r²SCAN gives CuPt7 [Fm-3m] (under 10 GPa pressure) a density of states within about 0.2 eV of the Fermi energy of 1.097 states/eV per atom.
r²SCAN gives GaCrMoC [P-3m1] a density of states within about 0.2 eV of the Fermi energy of 0.691 states/eV per atom.
DFT-LDA predicts that CuIr2Zr3 [P4/mmm] has a density of states within about 0.2 eV of the Fermi energy of 0.708 states/eV per atom.
vdW-DF-cx gives Ga2Hf6Si [P4/mmm] a density of states within about 0.2 eV of the Fermi energy of 1.003 states/eV per atom.
N12-SX predicts that CsCl-type GaCo (under biaxial strain of +1.5% in the (111) plane) has a density of states within about 0.2 eV of the Fermi energy of 0.279 states/eV per atom and a ⟨v_F⟩ of 4.453 10⁵ m/s.
r²SCAN gives B2 PdTi [Pm-3m] (under 7.5 GPa pressure) a density of states within about 0.2 eV of the Fermi energy of 1.415 states/eV per atom and a ⟨v_F⟩ of 3.822 10⁵ m/s.
r²SCAN predicts that RhKCl6 [R-3] (remark: doubtful: a missing or small moment may come from starting with too little spin, or none) has a density of states within about 0.2 eV of the Fermi energy of 1.015 states/eV per atom.
r2SCAN+rVV10 predicts that HgNi4Hf [F-43m] has a density of states within about 0.2 eV of the Fermi energy of 0.661 states/eV per atom.
SOGGA gives Ga4InCu2 [C2/m] (under biaxial strain of +1.5% in the (100) plane) a density of states within about 0.2 eV of the Fermi energy of 0.354 states/eV per atom and an avg. in-plane stress (+ = tension) of 1.131 GPa.
r2SCAN+rVV10 predicts that Au2NiCo3Mn2N [Fmm2] (biaxially strained by -2.25% in the (001) plane, cell otherwise fixed) has a density of states within about 0.2 eV of the Fermi energy of 0.523 states/eV per atom, an electron spin polarization in an energy window around E_F of -29.18 % and a largest local magnetic moment (spin contribution) of 3.255 Bohr magnetons.
r²SCAN predicts that Fe2SrS6 [P-31m] has a density of states within about 0.2 eV of the Fermi energy of 0.669 states/eV per atom.
r²SCAN gives AgOsSc2 [P4/mmm] a density of states within about 0.2 eV of the Fermi energy of 0.439 states/eV per atom and a ⟨v_F⟩ of 5.726 10⁵ m/s.
rev-vdW-DF2 predicts that KOsOBr4 [C2/m] (-2.4% uniaxial strain along [001], other dimensions held) has a density of states within about 0.2 eV of the Fermi energy of 0.908 states/eV per atom.
SOGGA predicts that SnCoIrMn [F-43m] has a density of states within about 0.2 eV of the Fermi energy of 0.271 states/eV per atom, a ⟨v_F⟩ of 6.037 10⁵ m/s, an electron spin polarization in an energy window around E_F of 89.09 % and a largest local magnetic moment (spin contribution) of 3.398 Bohr magnetons.
GGA-PBEsol predicts that TiTa2SiC4 [P3m1] (under biaxial strain of +2% in the (10-10) plane) has a density of states within about 0.2 eV of the Fermi energy of 0.482 states/eV per atom, a strain energy per atom of 8.805 meV atom⁻¹ and an avg. in-plane stress (+ = tension) of 5.548 GPa.
GGA-PBEsol predicts that MgTiNi4 [F-43m] (on the lattice of MgZrNi4) has a density of states within about 0.2 eV of the Fermi energy of 0.779 states/eV per atom, an isotropic shear modulus μ (Hill approximation) of 68.67 GPa, an isotropic Young's modulus in the Voigt–Reuss–Hill (VRH) scheme of 175.9 GPa, a C11 of 202.2 GPa, a C12 of 99.84 GPa and a C44 of 83.60 GPa.
rVV10 predicts that SnRu6Cr [P4/mmm] has a density of states within about 0.2 eV of the Fermi energy of 1.437 states/eV per atom.
DFT-LDA predicts that CuRh4Mo [I422] has a density of states within about 0.2 eV of the Fermi energy of 1.183 states/eV per atom.
r²SCAN predicts that Co4PtRh3 [R3m] (on the lattice of Co4PtMn3) has a density of states within about 0.2 eV of the Fermi energy of 1.085 states/eV per atom, an electron spin polarization in an energy window around E_F of -47.13 % and a largest local magnetic moment (spin contribution) of 2.149 Bohr magnetons.
GGA-PBEsol gives La5Ag4Sn [P4/mmm] a density of states within about 0.2 eV of the Fermi energy of 1.046 states/eV per atom.
vdW-DF2 predicts that In2CO [R-3m] has a density of states within about 0.2 eV of the Fermi energy of 0.147 states/eV per atom.
HSE gives Ni3Pt2Co3 [R-3m] (remark: doubtful: the cell isn't fully relaxed) a density of states within about 0.2 eV of the Fermi energy of 0.461 states/eV per atom, an electron spin polarization in an energy window around E_F of -52.67 % and a largest local magnetic moment (spin contribution) of 2.182 Bohr magnetons.
r²SCAN gives MoHfSr2O6 [Fm-3m] (in the Ba2HfMoO6 lattice) (remark: doubtful: the cells may be in different spin or electronic states, so their differences needn't come from the stated change) a density of states within about 0.2 eV of the Fermi energy of 0.325 states/eV per atom.
GGA-PBEsol gives Cu3V [P6_3/mmc] a density of states within about 0.2 eV of the Fermi energy of 0.888 states/eV per atom and a largest local magnetic moment (spin contribution) of 1.628 Bohr magnetons.
GGA-PBEsol gives Ga3Cu2Mg2 [C2/m] a density of states within about 0.2 eV of the Fermi energy of 0.270 states/eV per atom.
r2SCAN+rVV10 gives L10 RhTi a density of states within about 0.2 eV of the Fermi energy of 1.148 states/eV per atom and a ⟨v_F⟩ of 3.731 10⁵ m/s.
r²SCAN predicts that NbTi5 [Amm2] (-3% strain along the [001] axis, no transverse cell relaxation) has a density of states within about 0.2 eV of the Fermi energy of 1.240 states/eV per atom, a strain energy per atom of 10.63 meV atom⁻¹ and a uniaxial stress σ (positive in tension) of -5.250 GPa.
GGA-PBEsol gives RhCo3Ru [R3m] a density of states within about 0.2 eV of the Fermi energy of 1.207 states/eV per atom, an electron spin polarization in an energy window around E_F of -30.61 % and a largest local magnetic moment (spin contribution) of 1.674 Bohr magnetons.
r²SCAN predicts that ZrTaS2Te2 [P3m1] has a density of states within about 0.2 eV of the Fermi energy of 0.546 states/eV per atom.
revTPSS predicts that ordered AlZrTe0.5Se0.5 [P4mm] (biaxially strained by +2% in the (110) plane, cell otherwise fixed) has a density of states within about 0.2 eV of the Fermi energy of 0.706 states/eV per atom, a strain energy per atom of 9.736 meV atom⁻¹ and an avg. in-plane stress (+ = tension) of 3.370 GPa.
vdW-DF-C09 predicts that PdRuSc2 [Fm-3m] has a density of states within about 0.2 eV of the Fermi energy of 0.368 states/eV per atom, a ⟨v_F⟩ of 4.807 10⁵ m/s, an isotropic shear modulus μ (Hill approximation) of 56.33 GPa, an isotropic Young's modulus in the Voigt–Reuss–Hill (VRH) scheme of 149.6 GPa, a C11 of 218.0 GPa and a C12 of 107.8 GPa.
DFT-LDA predicts that CoZn2Y2 [Immm] (under 15 GPa pressure) has a density of states within about 0.2 eV of the Fermi energy of 0.565 states/eV per atom.